Calculated properties

CsNa3Hg4F12 (Im-3, no. 204) | DFT (r2SCAN) | minimum Na–F interatomic distance: 2.25 angstrom | minimum Hg–F interatomic distance: 2.30 angstrom | minimum Cs–F interatomic distance: 3.14 angstrom
RhPd2Cu (R3m, no. 160) | DFT (r2SCAN) | minimum Pd–Cu interatomic distance: 2.62 angstrom | closest Rh–Rh contact distance: 2.72 angstrom